DFT results

Calculations on K2Sb4O11 [C2/m] with HSE06 yield a computed least direct gap of 3.93 eV. With HSE06, we obtain for ordered Mg₀.₅Zn₀.₅Se [I4̄2d] a computed least direct gap of 2.97 eV, a computed band gap with spin-orbit coupling of 2.84 eV, a density of 4.16 g/cm³ and an energy above competing phases of 12 meV/atom. With HSE06, we obtain for the niobium oxide NbO₂ [P2₁/c] a computed least direct gap of 1.57 eV. With HSE06, we obtain for ZnScGaO4 [R3m] a computed least direct gap of 4.21 eV, a computed band gap with spin-orbit coupling of 4.20 eV, a density of 5.13 g/cm³ and an energy above competing phases of 34 meV/atom. With PBE0, we obtain for the potassium lithium oxide KLiO [Cmce] a computed least direct gap of 4.74 eV, a density of 2.33 g/cm³ and an energy above competing phases of 7 meV/atom. With HSE06, we obtain for the calcium mercury oxide CaHgO₂ [R3̄m] a computed least direct gap of 4.25 eV and a computed band gap with spin-orbit coupling of 3.73 eV. Calculations on Sc2Mo3O12 [Pbcn] with HSE06 yield a computed least direct gap of 5.30 eV, a computed band gap with spin-orbit coupling of 5.22 eV, a density of 3.03 g/cm³ and an energy above competing phases of -120 meV/atom. Calculations on the calcium bismuth selenide Ca₂Bi₂Se₅ [P3̄m1] with HSE06 yield a computed least direct gap of 1.86 eV, a density of 5.64 g/cm³ and an energy above competing phases of 13 meV/atom.